First-principles data

| Crystal | Symmetry | Case | Functional | Remark | Result |
|---|---|---|---|---|---|
| cubic gallium phosphide | F-43m, #216 | In_Ga at the P core of the 90° Shockley partial dislocation, Burgers vector 1/6⟨112⟩, line along ⟨110⟩, glide plane (111), core structure: glide set, with the double-period reconstruction, one defect per 15.4 Å of line | DFT (r2SCAN) | this method missed its lab check in Si; the core shifts or is rebuilt, so it depends on the defects' spacing | segregation energy to the dislocation for charge state 0, sign chosen so that positive means attraction 0.35 eV |
| cubic gallium antimonide | F-43m, #216 | F_i at the Sb-terminated core of the 30° Shockley partial, Burgers vector 1/6⟨112⟩, line along ⟨110⟩, glide plane (111), core structure: glide set, with its core atoms paired along the line, one defect per 17.3 Å of line | dielectric-dependent r2SCAN hybrid on r2SCAN geometries | the same calculation in r2SCAN missed its lab check in Si; includes the potential of a charged line, which depends on the cell; an electronic state is unsure | segregation energy to the dislocation for charge state -1, sign chosen so that positive means attraction 0.83 eV |
| cubic tungsten | Im-3m, #229 | W-site Ge at an edge dislocation with b ∥ ⟨100⟩, slip vector ⟨100⟩ on (011), line sense along ⟨011⟩, one defect per 8.9 Å of dislocation length | DFT (PBEsol) | the same calculation in r2SCAN missed its lab check | Eb to the dislocation, positive if attractive 2.06 eV |
| cubic cadmium telluride | F-43m, #216 | In_Cd at the Te core of the 30° Shockley partial dislocation, Burgers vector 1/6⟨112⟩ on the (111) glide plane, line ∥ ⟨110⟩, lowest core energy found, defect spacing 18.5 Å along the line | HSE06 on r2SCAN geometries | the same calculation in r2SCAN missed its lab check in Si; includes the potential of a charged line, which depends on the cell | segregation energy to the dislocation for charge state +1, sign chosen so that positive means attraction 0.52 eV |
| hexagonal aluminum nitride | P63mc, #186 | sodium interstitial at an a-type edge dislocation threading along [0001], Burgers vector 1/3⟨11-20⟩, line along [0001], glide plane (1-100), core structure: 4 ring, one defect per 10.0 Å of line | DFT (r2SCAN) | this method missed its lab check in Si; the clean core has a lower form, which was corrected for; the core shifts or is rebuilt, so it depends on the defects' spacing | defect–dislocation binding energy at EF = EV + 0.56 eV, positive for attraction 3.45 eV; defect–dislocation binding energy at EF = EV + 3.09 eV, positive for attraction 5.19 eV |
| InP | F-43m | Be on In's site at the In core of the Lomer edge dislocation, Burgers vector 1/2⟨110⟩, line along ⟨110⟩, glide plane (001), core structure: 5/7 ring, one defect per 16.7 Å of line | HSE06 on r2SCAN geometries | the same calculation in r2SCAN missed its lab check in Si; includes the potential of a charged line, which depends on the cell; the crystal between the cell's cores is strongly sheared | dislocation binding energy with the Fermi level at the middle of the band gap, positive if attractive, defect charge -1 in the bulk and +1 at the dislocation core 0.89 eV; segregation energy to the dislocation for charge state -1, sign chosen so that positive means attraction 0.13 eV |
| hexagonal silicon carbide | P63mc, #186 | nitrogen interstitial at an a-type edge dislocation threading along [0001], 4H polytype, b = 1/3⟨11-20⟩, line direction [0001], slip plane (1-100), lowest-energy core found, defect spacing 10.1 Å along the line | DFT (r2SCAN) | this method missed its lab check in Si; the clean core has a lower form, which was corrected for; may not be converged with the cell's size; a better reconstructed core would probably bind less | segregation energy to the dislocation for charge state 0, sign chosen so that positive means attraction 7.10 eV; segregation energy to the dislocation for charge state -1, sign chosen so that positive means attraction 7.42 eV |
| cubic silicon | Fd-3m, #227 | interstitial Ge at the perfect 60° dislocation, Burgers vector 1/2⟨110⟩, line along ⟨110⟩, glide plane (111), core structure: glide set, with a 5/7 ring and its core atoms paired along the line, one defect per 15.4 Å of line | DFT (r2SCAN) | this method missed its lab check | segregation energy to the dislocation for charge state 0, sign chosen so that positive means attraction 2.52 eV |
| GaAs | F-43m | Ni on Ga's site at the As core of the Lomer edge dislocation, Burgers vector 1/2⟨110⟩, line along ⟨110⟩, glide plane (001), core structure: 5/7 ring, one defect per 16.0 Å of line | HSE06 on r2SCAN geometries | the same calculation in r2SCAN missed its lab check in Si; may be much too strong, as the cell's other dislocations add to the shear; includes the potential of a charged line, which depends on the cell; the crystal between the cell's cores is strongly sheared | defect–dislocation binding energy at EF = EV + 0.28 eV, positive for attraction 0.80 eV; defect–dislocation binding energy at EF = EV + 0.69 eV, positive for attraction 0.83 eV |
| cubic tantalum | Im-3m, #229 | Ta-site Re at an edge dislocation with b ∥ ⟨100⟩, slip vector ⟨100⟩ on (011), line sense along ⟨011⟩, one defect per 9.3 Å of dislocation length | r2SCAN on PBEsol geometries | this method missed its lab check | Eb to the dislocation, positive if attractive 0.34 eV |
| Mo | Im-3m | Fe on Mo's site at the ⟨100⟩ edge dislocation, Burgers vector ⟨100⟩, line along ⟨011⟩, glide plane (011), one defect per 8.9 Å of line | r2SCAN on PBEsol geometries | this method missed its lab check in other metals; relaxed with another moment than this method's | Eb to the dislocation, positive if attractive 1.20 eV |
| hexagonal gallium nitride | P63mc, #186 | V_N at the a-type TED, Burgers vector 1/3⟨11-20⟩, line along [0001], glide plane (1-100), core structure: 8 ring, one defect per 10.4 Å of line | DFT (r2SCAN) | this method missed its lab check in Si; the core shifts or is rebuilt, so it depends on the defects' spacing; may include the metastable core's own relaxation | defect–dislocation binding energy at EF = EV + 0.5 eV, positive for attraction 2.93 eV; defect–dislocation binding energy at EF = EV + 2.03 eV, positive for attraction 4.51 eV |